DFT results

Q: What does HSE06 give for rhombohedral Ac1 B4 Ga3 O12 (R32)?
A: The calculated bandgap is 6.24 eV.